antiperovskite InEr₃C | LDA (VWN) (remark: not the ground state) | average DOS within approximately ±0.2 eV of the Fermi level: 7.770 states/eV per atom | spin polarisation in the vicinity of the Fermi level: -88.85 % | largest single-site spin moment (m_max): 2.595 Bohr magnetons
AlZnCuTi (F4̄3m) | r2SCAN | average DOS within approximately ±0.2 eV of the Fermi level: 0.464 states/eV per atom | mean Fermi velocity ⟨vF⟩: 3.789 10⁵ m/s | orientationally averaged unscreened plasma frequency: 3.990 eV | direction-averaged ρλ: 15.14 10⁻¹⁶ Ω m²
CuSrO₂ (Cmcm), (010)-plane biaxial strain: -1% | HSE06 (remark: doubtful: a missing or small moment may come from starting with too little spin, or none) | average DOS within approximately ±0.2 eV of the Fermi level: 0.129 states/eV per atom
GaWCN (P3m1) | MS2 | average DOS within approximately ±0.2 eV of the Fermi level: 0.230 states/eV per atom | mean Fermi velocity ⟨vF⟩: 4.597 10⁵ m/s